First-principles data

formula & system & method & remark & common logarithm of the fraction of sites occupied by the intact molecule at equilibrium at 250 °C, disregarding reactions \\
\hline
amorphous SiO2 with 4.1 OH per nm² & BCl3 adsorbed, 1.45 nm² cell, gas at 10 Pa & transition-state theory on ωB97M-V//r2SCAN+rVV10 & not checked against measurements; one patch of a glass that a learned potential made; the slab has a lower form & -5.8 \\
bare Ru(0001) & isopropoxodimethylaluminium adsorbed on a full inhibitor layer of aniline (bound by aniline → C6H6N* + ½ H2; 1.9 per nm²), 1.57 nm² cell, gas at 10 Pa & transition-state theory on rev-vdW-DF2//r2SCAN+rVV10 & not checked against measurements; with estimated vibrations & -0.1 \\
β-Si₃N₄(0001) with mixed OH/NH termination (6.0 and 6.0 groups per nm², respectively) & bis(ethylcyclopentadienyl)ruthenium adsorbed on a full inhibitor layer of (dimethylamino)trimethylsilane (bound by SiMe3(NMe2) + H* → SiC3H9* + C2H7N; 2.0 per nm²), 1.50 nm² cell, gas at 10 Pa & transition-state theory on HSE06-D3(BJ)//r2SCAN+rVV10 & not checked against measurements; the slab has a lower form; with estimated vibrations & -8.5 \\
a-HfO₂ with an OH site density of 6.7 sites/nm² & (cyclopentadienyl)tris(dimethylamido)hafnium adsorbed on a full inhibitor layer of butanoic acid (bound by nPrCOOH + OH* → C4H7O2* + H2O; 5.0 per nm²), 1.19 nm² cell, gas at 10 Pa & transition-state theory on rev-vdW-DF2//r2SCAN+rVV10 & not checked against measurements; one patch of a glass that a learned potential made; with estimated vibrations & -9.9 \\
clean W(110) & isopropoxodimethylaluminium adsorbed on a full inhibitor layer of bis(dimethylamino)dimethylsilane (bound by SiMe2(NMe2)2 → SiC4H12N* + C2H6N*; 1.3 per nm²), less one molecule per cell,, 1.48 nm² cell, gas at 10 Pa & transition-state theory on r2SCAN+rVV10 & not checked against measurements; with estimated vibrations & 0.0 \\
a-Al₂O₃ with an OH site density of 7.2 sites/nm² & tricarbonyl(cycloheptatriene)molybdenum adsorbed on a full inhibitor layer of aniline (bound by aniline + OH* → C6H6N* + H2O; 4.5 per nm²), 1.11 nm² cell, gas at 10 Pa & transition-state theory on r2SCAN+rVV10 & not checked against measurements; one patch of a glass that a learned potential made; the slab has a lower form; with estimated vibrations & -9.2 \\
a-Ta₂O₅ with an OH site density of 4.7 sites/nm² & tricarbonyl(trimethylenemethane)ruthenium adsorbed on a full inhibitor layer of aniline (bound by aniline + OH* → C6H6N* + H2O; 3.9 per nm²), less one molecule per cell,, 1.27 nm² cell, gas at 10 Pa & transition-state theory on rev-vdW-DF2//r2SCAN+rVV10 & not checked against measurements; one patch of a glass that a learned potential made; the slab has a lower form; with estimated vibrations & -9.6 \\
bare Mo(110) & tris(dimethylamino)(methyl)silane adsorbed, 1.12 nm² cell, gas at 10 Pa & transition-state theory on optB88-vdW//r2SCAN+rVV10 & not checked against measurements & -4.0 \\
TiN(111), with a full layer of O in the places of the next N, and H on one O in three, carrying the product of Mo(CO)6 → Mo(CO)5* + CO & H2 adsorbed, 0.93 nm² cell, gas at 10 Pa & transition-state theory on rev-vdW-DF2//r2SCAN+rVV10 & not checked against measurements; the precursor's own reaction is doubtful & -7.8 \\